Calculations on the reaction Al(NH2)* + 2 F* → Al vacancy + AlF2(NH2)(g) at a top Al atom (originally bonded to 6 F) on α-AlF3(01-12) at its sixfold site (1.92 nm² cell) with RPBE//r²SCAN+rVV10 (remark: not checked against measurements) yield an energy cost of releasing the etch product from the surface into the gas phase of 3.57 eV.